r2SCAN predicts that CsPt4Ge3 (Cmcm) has a bulk elastic modulus of 35 GPa.

r2SCAN+U predicts that Ni11Fe2O14 (P-1) has a largest atom-resolved magnetic moment of 3.95 μ_B, a μ_0M_s of 0.36 T and an energy change from FM to the most stable non-FM ordering of -106 meV per magnetic atom.